Computed values

copper osmium oxide CuOsO3 (space group I4122) by r2SCANh -> total magnetic moment per atom 0.00 μB/atom
copper hafnium oxide Cu2HfO5 (space group P1) by r²SCAN (remark: the magnetic order is undecided) -> total magnetic moment per atom 0.06 μB/atom
calcium titanium nitride CaTiN2 (space group P4/nmm) by r²SCAN -> total magnetic moment per atom 0.00 μB/atom
strontium copper oxide Sr4CuO5 (space group Cmcm) by HSE06 -> total magnetic moment per atom 0.00 μB/atom
strontium scandium oxide SrScO2 (space group P21/m) by r2SCAN+rVV10 -> total magnetic moment per atom 0.00 μB/atom
bismuth iridium telluride Bi2IrTe5 (space group R-3m) by r2SCAN+rVV10 -> total magnetic moment per atom 0.00 μB/atom
strontium lutetium oxide Sr2Lu2O5 (space group Pnma) by r²SCAN -> total magnetic moment per atom 0.00 μB/atom
IrSiO4 (space group P21) by r²SCAN -> total magnetic moment per atom 0.02 μB/atom
strontium yttrium selenide Sr2Y2Se5 (space group Pbam) by r²SCAN -> total magnetic moment per atom 0.00 μB/atom
YMnGe (space group P4/nmm) by r²SCAN -> total magnetic moment per atom 0.00 μB/atom
CoAl2Si (space group P21/m) by r²SCAN -> total magnetic moment per atom 0.00 μB/atom
Tl2Sb2TeSe2S (space group P-1) by vdW-DF-cx -> total magnetic moment per atom 0.00 μB/atom
Cu2Ge3O8 (space group C2/m) by HSE06 (remark: the magnetic order is undecided) -> total magnetic moment per atom 0.00 μB/atom
ilmenite-type MgSnO3 (space group R-3) by r²SCAN -> total magnetic moment per atom 0.00 μB/atom
SrCuSb2O5 (space group P4/mbm) by r²SCAN -> total magnetic moment per atom 0.00 μB/atom
nickel beryllium boride Ni2BeB3 (space group P63/mmc) by r²SCAN -> total magnetic moment per atom 0.00 μB/atom
Ta2NiH3 (space group Fd-3m) by r²SCAN -> total magnetic moment per atom 0.00 μB/atom
vanadium manganese germanide V2Mn3Ge (space group P-3m1) by r²SCAN -> total magnetic moment per atom 0.83 μB/atom
TiNb2S4 (space group Pnnm) by PBEsol -> total magnetic moment per atom 0.00 μB/atom
Gd-Hf-Fe compound GdHf4Fe5 (space group P4/mmm) by r²SCAN (remark: the magnetic order is undecided) -> total magnetic moment per atom 0.39 μB/atom
Co2GeO4 (space group I-42d) by r²SCAN -> total magnetic moment per atom 0.00 μB/atom
gadolinium molybdenum oxide GdMo16O44 (space group P1) by r2SCAN+U -> total magnetic moment per atom 0.13 μB/atom
Zr-Ti-Cr-Mn compound ZrTiCrMn3 (space group P63mc) by r²SCAN -> total magnetic moment per atom 0.62 μB/atom
aluminum nitride Al5N6 (space group Imm2) by r²SCAN -> total magnetic moment per atom 0.00 μB/atom